Compound, System, Functional, Remark, IIR per cell (E ⊥ surface) [km/mol]
amorphous SiO2 with 4.1 OH per nm², "band of the antisymmetric C-H stretch of CH3 bonded to N (mixed with the symmetric C-H stretch of CH3 bonded to C; antisymmetric C-H stretch of CH2 bonded to C and N; the lower in wavenumber of 2 such; one mode per cell) at the reacting site after the step (O)2Hf(NEtMe)2* + H2O → (O)2Hf(NEtMe)(OH)* + HNEtMe (earlier: Hf(NEtMe)4 binds at O-H and loses NEtMe as HNEtMe, then the grafted group loses NEtMe as HNEtMe to another O-H), 1.5 nm² cell", rev-vdW-DF2, "not checked against measurements; one small patch, and a learned potential made the glass; the product may have lower forms", 8.0